1. InP (F-43m), fully relaxed (111)[11-2] shear deformation: r2SCAN separation of the indium–phosphorus neighbours most extended by the load when sheared to 38.5% strain 2.631 Å, separation of the indium–phosphorus neighbours most extended by the load when sheared to 42% strain 2.640 Å, separation of the indium–phosphorus neighbours most extended by the load when sheared to 45.5% strain 2.649 Å